First-principles data

formula & system & theory & remark & result \\
\hline
freestanding (-101)-oriented monoclinic ZrO2 (P21/c) thin film with a thickness of 8 cation layers & surface loading of 1 NH3 for every 35 Å² of each face & one-shot HSE06 on r2SCAN+rVV10 orbitals and geometries & not checked against measurements; sensitive to the arrangement of H; the k-mesh can miss a band edge & E_vac − E_CBM(bulk) averaged over both faces 1.04 eV \\
freestanding (001)-oriented monoclinic HfO2 (P21/c) thin film with a thickness of 6 cation layers & both in-plane lattice parameters strained by +3%, bare faces & r2SCAN+rVV10 & not checked against measurements; the k-mesh can miss a band edge & E_vac − E_CBM(bulk) averaged over both faces 3.07 eV \\
freestanding Hf0.5Zr0.5O2 membrane with (111) faces and 5 cation layers, derived from the polar oIII polymorph (Pca2_1) & polar direction c, Hf/Zr/Hf/Zr plane sequence, each surface loses 1 O per 45 Å² cell and gains 2 F per O lost & one-shot HSE06 on r2SCAN+rVV10 orbitals and geometries & not checked against measurements; the k-mesh can miss a band edge & Eea relative to the bulk conduction-band edge (positively polarised face) 2.40 eV; electron affinity from the bulk CBM at the negative polar surface 3.89 eV \\